First-principles data

| crystal | symmetry | case | functional | remark | result |
|---|---|---|---|---|---|
| the gas-phase dissociative electron attachment e⁻ + Si(SiH3)Cl2 → Si(SiH3)Cl + Cl⁻ | - | - | CCSD(T)//ωB97X-D3(BJ) | not checked against measurements | thermochemical threshold energy at 0 K -0.03 eV |
| In-Ga-Zn oxide (amorphous, 5:1:6 metal atomic ratio) | - | O atom (neighbours Zn at 1.93 Å (which has 4 O), Zn at 2.10 Å (4 O), In at 2.13 Å (5 O), In at 2.42 Å (4 O); 3.05 Å from the defect) at an O vacancy holding one H (charge -1; as H on metal; the missing O was bonded to 2 In and 2 Zn; nearest metals In at 1.6 Å, In at 1.9 Å, In at 2.5 Å, Zn at 2.5 Å and Zn at 2.8 Å) | HSE06 ΔSCF on r²SCAN geometries | not checked against measurements; a learned potential made the glass; it may ionize in a larger cell; metals trap two of the electrons, and in HSE06 such forms are almost never as stable as charge +1; includes a lasting rearrangement of the glass; without the cell's charged background, about 0.2 eV higher per unit of positive charge | core-level O 1s binding-energy shift (relative to its element's mean in the defect-free film) -0.53 eV |
| lone manganese atom on a free-standing one-layer 1T-HfSe2 membrane with two Se vacancies, one in each face and as near each other as possible | - | - | HSE06+rVV10 on r²SCAN+rVV10 geometries | the same calculation in r2SCAN+rVV10 missed its lab check; the top is a crossing of two electronic states; the empty opening is metastable | energy relative to the free atom (at the transition state for passing through) -1.02 eV; energy relative to an adatom on the pristine sheet (at the transition state for passing through) 0.65 eV |
| the gas-phase oxidative addition Mo(CH2CHCH2)Cp(CO) + HCl → MoH(CH2CHCH2)CpCl(CO) | - | - | ωB97M-V//ωB97X-D3(BJ) | this method missed its lab check on transition metals' reaction enthalpies; a species has a lower, rearranged form | reaction enthalpy at 298 K -116.0 kJ/mol; Gibbs energy of reaction at 100 °C and 1 bar -58.3 kJ/mol; Gibbs energy of reaction at 200 °C and 1 bar -42.6 kJ/mol; Gibbs energy of reaction at 300 °C and 1 bar -27.0 kJ/mol; Gibbs energy of reaction at 400 °C and 1 bar -11.4 kJ/mol |
| bare monoclinic-phase HfO2 (-111) substrate | - | C atom (bonded to 3 H and N; one of 5 alike) of intact adsorbed HfCp(NMe2)3, adsorbed at an areal density of 0.76/nm² | HSE06 ΔSCF on r²SCAN+rVV10 geometries | its lab check passed, but had no case like this | core-level C 1s binding energy (from the vacuum level of the adsorbate-free surface, calibrated to one measured line) 290.22 eV |
| gaseous Rh(EtCp)2⁺ | - | singlet, cation of: bis(ethylcyclopentadienyl)rhodium | ωB97X-D3(BJ) | - | shortest Rh-C distance (center to ligand) 2.162 Å; longest Rh-C distance (center to ligand) 2.181 Å; EtCp-Rh-EtCp angle 179 degrees |
| interstitial O in amorphous In-Ga-Zn-O with an In:Ga:Zn atomic ratio of 4:1:1 | - | at the position where it settles into a peroxide moiety at charge 0, one O bridging In atoms at 2.10 and 2.37 Å, the other bridging In atoms at 2.23 and 2.28 Å | DD-PBE0 | a learned potential made the glass; not checked against measurements, and a related check on crystals missed; a single hole may be bound too weakly; one site in one model; a lower form of another sort isn't counted | transition level below conduction band (0/-1) 0.71 eV; transition level below conduction band (-1/-2) 1.81 eV; transition level above valence band (0/-1) 2.36 eV; transition level above valence band (-1/-2) 1.25 eV |
| α-cristobalite SiO2(101) terminated by 4.9 non-geminal single silanol groups per nm² | - | reaction O-H* + SiMe2(NMe2)2 → O-SiMe2(NMe2)* + HNMe2 (first ligand exchange), 1.63 nm² simulation cell | ωB97M-V//r²SCAN+rVV10 with a CCSD(T) cluster correction | not checked against measurements; the by-product is still bonded | reaction energy (from the separated reactants to the adsorbed products, before desorption) -0.51 eV |
| Σ27 (115)[1-10] symmetric tilt grain boundary in fcc Ir | - | - | LAK + Landauer transport | the same calculation in r2SCAN missed its lab check | specific resistance 0.628 fΩ m²; mean electron reflection probability 55.8 %; Landauer conductance per area 0.8890 ×10¹⁵ S/m² |
| 4H-carborundum | P63mc | Re atom occupying a C lattice site (ReC), at the 2a Wyckoff position with 4 Si nearest neighbours, average distance 1.89 Å | r²SCAN with HSE06 band edges | such peaks were too low in GaN | emission peak if radiative (hole capture at charge 0) 1.55 eV |
| cubic boron nitride (BN) | F-43m | As at an interstitial site (As_i), 1×10²⁰ cm⁻³ of defects in the +3 charge state, neglecting phonon-carrier scattering | r²SCAN + T-matrix and Boltzmann transport | this method missed its lab check on dopants that give free carriers; the defect's scattering is probably a little low | mean phonon-defect scattering rate (3 THz) 2.5 ns⁻¹; mean phonon-defect scattering rate (4 THz) 9.6 ns⁻¹; mean phonon-defect scattering rate (6 THz) 110 ns⁻¹; mean phonon-defect scattering rate (8 THz) 700 ns⁻¹; mean phonon-defect scattering rate (12 THz) 390 ns⁻¹; mean phonon-defect scattering rate (16 THz) 200 ns⁻¹ |
| HfO2 (polar orthorhombic Pca2₁) doped with Al on 6.25% of the cation sublattice and charge-balanced by vacancies on 1.56% of O sites | - | fully relaxed (zero stress), one Hf30Al2O63 SQS realization, single ferroelectric domain, Voigt axes 1 ∥ long lattice vector and 3 ∥ P counted from fluorite | HSE06 | not checked against measurements | elastic constant C11 313 GPa; elastic constant C22 402 GPa; elastic constant C33 410 GPa; elastic constant C23 132 GPa; elastic constant C13 88 GPa; elastic constant C12 120 GPa |